crystal  case  functional  remark  segregation energy relative to the equivalent site in bulk NiSi (negative if bound), most stable site [eV]
Ti on the Si site at the (011) twin boundary in MnP-type NiSi  segregant areal density 1.51 nm^-2  r2SCAN meta-GGA  not checked against measurements; the solute's site lies off the boundary plane  0.05